Simulation summary

orthorhombic TaRbCs2S2Se2 (Ccc2, no. 37) | hybrid DFT (HSE06) | calculated electronic band gap: 3.41 eV
tetragonal ScCu2O4 (scandium copper oxide) (I41/a, no. 88) | r²SCAN-L | calculated electronic band gap: 0.00 eV
monoclinic W-Ta-Al compound WTa2Al8 (C2/m, no. 12), -3% uniaxial strain along [001], other dimensions held | DFT (r2SCAN) | calculated electronic band gap: 0.00 eV
tetragonal URh2Si2 (uranium rhodium silicide) (P4/nmm, no. 129) | DFT (PBEsol) | calculated electronic band gap: 0.00 eV
RbVBr3 (P63/mmc), +0.75% uniaxial strain along [1-100] | DFT-LDA | calculated electronic band gap: 0.24 eV
YPd2Ge2 (I4/mmm) | DFT-LDA | calculated electronic band gap: 0.00 eV
rhombohedral Ti2Si5C7 (R3m, no. 160) | hybrid DFT (HSE06) | calculated electronic band gap: 1.74 eV
RuCo2CuRh2Al6 (Pmm2) | hybrid DFT (HSE06) | calculated electronic band gap: 0.00 eV